{"compound": "Mg2Zn2OF6", "space_group": "Pmmn", "method": "HSE06@PBE", "calculated min. direct gap [eV]": 5.959}
{"compound": "Sb4S3SeTe2", "system": "sheet, +2.4% uniaxial strain in its plane, at right angles to a shortest lattice vector", "method": "HSE06@PBE", "remark": "doubtful", "valence band maximum below the vacuum level [eV]": 5.37}
{"compound": "Au4MgGe", "space_group": "#187", "method": "PW91", "density of states N(E) averaged over approximately EF ± 0.2 eV [states/eV per atom]": 0.354}
{"compound": "Cd4PTe2Br", "space_group": "#25", "method": "DFT (PBE)", "remark": "without LO-TO splitting", "highest optical phonon frequency at Γ [cm^-1]": 307}
{"compound": "SnGe3", "space_group": "#156", "method": "DFT (PBEsol)", "a-axis length [Å]": 4.168, "unit-cell parameter c [Å]": 13.67, "mass per unit volume [g cm⁻³]": 5.436, "mean NN distance [Å]": 2.524, "shortest center-to-vertex distance in the Ge coordination polyhedron [Å]": 2.465, "first-shell Ge bond distance (max.) [Å]": 2.659}
{"compound": "SrZrO3", "space_group": "R3m", "measured": "SrZrO3 (Pnma): density 5.48 g/cm³", "method": "DFT (PBE)", "mass per unit volume [g cm⁻³]": 5.154, "mean NN distance [Å]": 2.185, "a-axis length [Å]": 5.895, "unit-cell parameter c [Å]": 7.286, "smallest separation between any zirconium atom and another atom [Å]": 2.056}
{"compound": "SnSb", "space_group": "#191", "measured": "SnSb (B1, Fm-3m): density 6.94 g/cm³", "method": "r2SCAN meta-GGA", "a-axis length [Å]": 3.248, "unit-cell parameter c [Å]": 6.161, "mass per unit volume [g cm⁻³]": 7.093, "mean NN distance [Å]": 3.080, "shortest center-to-vertex distance in the Sb coordination polyhedron [Å]": 3.080, "first-shell Sb bond distance (max.) [Å]": 3.248}
{"compound": "PbSiP2", "space_group": "#156", "method": "DFT (PBE)", "remark": "doubtful: it includes the strain energy of another functional's geometry", "enthalpy of formation [eV/atom]": 0.03}